DFT results

1. Na₃SnO₃(NH₂) (P1̄): DFT (r2SCAN) magnetic moment 0.00 μB/atom
2. Zr8SnSi7O32 (I-4): DFT (r2SCAN) formation energy -3.26 eV/atom
3. Ca₃Zn₂Sn₃ (Cmcm): DFT (r2SCAN) magnetic moment 0.00 μB/atom
4. Ga₂BiP (I4̄2d), start: HSE06: G0W0@HSE06 least direct gap by G0W0 from HSE06 0.65 eV, excess of the least direct gap over the band gap by G0W0 from HSE06 0.00 eV
5. Ba₃Hf₂O₇ (I4/mmm): the study of doping limits (r²SCAN, against HSE06's band edges) n-type doping limit below the conduction-band bottom 0.02 eV, p-type doping limit above the valence-band top 0.85 eV
6. AgZnGaTe₃ (Cm), (010) facet: DFT (r2SCAN) surface energy 0.26 J/m2
7. Mg₈Cd₈OTe₈Se₇ (P1): DFT (r2SCAN) electronic permittivity by r2SCAN 5.92
8. SrAu₃Al₃ (Pmmn): DFT (r2SCAN) formation energy -0.64 eV/atom
9. PtCdAl₂ (Cmcm): DFT (r2SCAN) volume 17.6 Å³/atom
10. Cd2Ga2O5 (Pbca): DFT (r2SCAN) magnetic moment 0.00 μB/atom
11. GdMoC₂ (Pnma), (101) facet: DFT (r2SCAN) adsorption energy of H by r2SCAN -0.88 eV, adsorption energy of OH by r2SCAN -2.44 eV, adsorption energy of H less that of OH by r2SCAN 1.56 eV
12. AgBO₂ (Cc): hybrid DFT (HSE06) formation energy -1.58 eV/atom
13. rubicline (RbAlSi₃O₈): r²SCAN+rVV10 density 2.92 g/cm³, energy above competing phases -11 meV/atom, cohesive energy 6.30 eV/atom [expt.: RbAlSi3O8 (Rb-feldspar, C2/m): density 2.93 g/cm³ (from X-ray cell)]
14. Ag₂AlBS₄ (I4̄): the study of doping limits (r²SCAN, against HSE06's band edges) n-type doping limit below the conduction-band bottom 1.66 eV
15. CH₃ON₅ (Cc): the study of doping limits (r²SCAN+rVV10, against HSE06's band edges) p-type doping limit above the valence-band top 2.67 eV
16. FeIr8 (I4/mmm): DFT (r2SCAN) magnetic moment 0.20 μB/atom
17. As₄Se₃ (Pnma): HSE06+D3 volume 25.7 Å³/atom
18. Ta5GeSi2 (I4/mcm), (112) surface: DFT (r2SCAN) adsorption energy of whole H2O in r2SCAN -1.14 eV
19. Sr₂₄AlIr₇O₄₈ (P1): DFT (r2SCAN) (remark: the magnetic order is undecided) magnetic moment 0.00 μB/atom
20. PbIn₈Ga₁₆Al₆SiO₄₈ (C2), no spin: r²SCANh volume 11.1 Å³/atom
21. Ni3Ir2 (C2/m), (21-1) surface: DFT (r2SCAN) work function 5.25 eV
22. Ga2Al2C3 (R-3m): hybrid DFT (HSE06) magnetic moment 0.00 μB/atom
23. BaIn₂Te₂S₂ (Cccm): r²SCAN+rVV10 volume 33.4 Å³/atom
24. Y₁₆C₇PS₈ (P1̄): hybrid DFT (HSE06) density 4.83 g/cm³, energy above competing phases 3 meV/atom